When the (331) surface plane of cubic MgRh2Sn (#225) is calculated with DFT (r2SCAN), the workfunction is 4.2 eV. We ran DFT (r2SCAN) on the (001) surface plane of tetragonal TiGa2 (#141) and found that its workfunction is 4.1 eV. When the (110) surface plane of tetragonal FeSb2O6 (#136) is calculated with DFT (r2SCAN), the workfunction is 5.7 eV. We ran DFT (r2SCAN) on the (114) surface plane of tetragonal LiFe3Ni12 (#123) and found that its workfunction is 4.8 eV. We ran DFT (r2SCAN) on the (001) surface plane of monoclinic BaCaCoN2 (#12) and found that its workfunction is 1.7 eV. We ran DFT (r2SCAN) on the (013) surface plane of orthorhombic dicobalt silicide (#62) and found that its workfunction is 4.8 eV. When the (0001) surface plane of rhombohedral Ag6VF12 (#148) is calculated with DFT (r2SCAN), the workfunction is 6.3 eV. We ran DFT (r2SCAN) on the (20-1) surface of Ca2PtSi2 (C2/m) and found that its workfunction is 2.5 eV. When the (010) surface of Ti3MoGa2 (Cmmm) is calculated with DFT (r2SCAN), the workfunction is 4.3 eV. When the (131) surface plane of orthorhombic ErNiGeSi2 (#65) (spin polarisation off) is calculated with DFT (r2SCAN), the workfunction is 4.1 eV. When the (120) surface of Y3Cu (Pnma) is calculated with DFT (r2SCAN), the workfunction is 2.9 eV. When the (001) surface of Ruddlesden-Popper Sr3Mo2O7 (I4/mmm) is calculated with DFT (r2SCAN), the workfunction is 1.6 eV. We ran DFT (r2SCAN) on the (310) surface plane of CuAl2-type Ta2Ni (spin polarisation off) and found that its workfunction is 4.2 eV. When the (110) surface of PdIn2 (Fm-3m) is calculated with DFT (r2SCAN), the workfunction is 4.3 eV. When the (01-14) surface plane of trigonal Y3ZnIn2 (#164) is calculated with DFT (r2SCAN), the workfunction is 3.7 eV. We ran DFT (r2SCAN) on the (001) surface plane of orthorhombic Sr3Al2Ge2 (#71) and found that its workfunction is 1.8 eV. When the (130) surface plane of orthorhombic ScNi4Si (#65) (spin polarisation off) is calculated with DFT (r2SCAN), the workfunction is 4.5 eV. We ran r2SCAN+rVV10 on the (101) surface plane of tetragonal LaNiAs2 (#129) (spin polarisation off) and found that its workfunction is 4.3 eV. We ran DFT (r2SCAN) on the (221) surface of Mo6ZnSi (Pm-3) and found that its workfunction is 4.1 eV. We ran DFT-PBEsol on the (10-10) surface plane of hexagonal Li3V2Sb4 (#194) and found that its workfunction is 3.0 eV. We ran DFT (r2SCAN) on the (11-21) surface of beta-Nb2N (P-31m) and found that its workfunction is 4.1 eV. We ran DFT (r2SCAN) on the (10-10) surface plane of trigonal Co2Al (#164) and found that its workfunction is 4.4 eV. We ran DFT (r2SCAN) on the (10-10) surface plane of hexagonal Tc3Co (#194) and found that its workfunction is 4.7 eV. We ran DFT (r2SCAN) on the (11-23) surface plane of rhombohedral Lu2FeAl3 (#166) and found that its workfunction is 3.8 eV.